Computed values

the aqueous oxidation of the Si-Ge bond of Si(GeH3)(OH)2-GeH3 (a cluster model of SiGe) by HO2⁻ (no further explicit waters, etchant at 1 mol/L, multistep oxidation) was studied in LC-ωPBE-D3(BJ)/SMD//B3LYP-D4 (remark: this method missed its lab check; the change with temperature is unreliable; with so few waters the barrier may be far off; ωB97M-V's barriers for Ge and SiGe are far above those from measured etch rates), where its log10 of the per-bond transition state theory rate in s⁻¹ at 80 °C in 1 M etchant equals 7.5.